Calculated properties

rhombohedral Pt2Ag3 (R-3m), substitutional Cd impurity at the Ag site (next to 6 Ag and 6 Pt), 1 in 21
functional: GGA-PBEsol
density of electronic states g(E) within roughly 0.4 eV on either side of the Fermi level: 0.387 states/eV per atom

ruthenium metal
functional: optB88-vdW
density of electronic states g(E) within roughly 0.4 eV on either side of the Fermi level: 0.818 states/eV per atom

orthorhombic Ir3Zn (Imm2)
functional: PET-OMat-S (machine-learned potential)
atomic volume: 14.4 Å3/atom

Y2Sc2AlN5 (C2/m), (100) surface, 14.1 Å film
functional: TASK
electron affinity (EA): 1.17 eV

trigonal PtSbSe (P3m1), (11-20)-oriented surface, 7.8 Å film
functional: BEEF-vdW
remark: doubtful: it includes the strain energy of another functional's geometry
specific surface energy: 0.70 J/m^2

cubic Nb12Bi3Sb (Fm-3)
functional: r2SCAN meta-GGA
calculated E_g: 0.00 eV

orthorhombic InGaNAs (Pmm2)
functional: TM
density of electronic states g(E) within roughly 0.4 eV on either side of the Fermi level: 0.171 states/eV per atom

LiNbO3-type MgTiO3 (R3c), Ir substituting for Ti, 25% Ir
functional: r2SCAN meta-GGA
total spin magnetic moment of the cell: 1 Bohr magnetons
maximum spin magnetic moment on a single atom: 0.524 Bohr magnetons

Ta2Nb2Cr3 (P3m1)
functional: SCAN
remark: doubtful: it includes the strain energy of another functional's geometry
ΔH_mix relative to Ta4Cr3 (P6/mmm) and Nb4Cr3 (P6/mmm): 0.449 meV per atom

La4ZnCd2HgSi4 (C2)
functional: r2SCAN meta-GGA
atomic volume: 24.4 Å3/atom

monoclinic Nb2Te (C2/m), substitutional S impurity at the Te site (site 2 of 2), 1 in 12
functional: r²SCAN+SOC
remark: doubtful: it includes the strain energy of another functional's geometry
energy of substitution: -1.20 eV

TiNi3Zn2 (P-3m1), (10-10) surface, 7.1 Å film
functional: r2SCAN meta-GGA
vacuum work function: 4.04 eV

ScTaO4 (P21), (001) surface, 15.4 Å film
functional: GGA-PBEsol
calculated minimum direct band gap: 3.246 eV

triclinic Gd3CuO6 (P-1)
functional: r2SCAN meta-GGA
remark: without LO-TO splitting
highest phonon wavenumber at q = 0 (without LO–TO splitting): 633 cm-1

monoclinic ZrCl2I2 (P2/c), substitutional S impurity at the Cl site, 1 in 12
functional: r²SCAN+D3(BJ)
energy of substitution: 2.07 eV

TiWNi2Si2 (P21/m)
functional: r2SCAN meta-GGA
atomic volume: 12.7 Å3/atom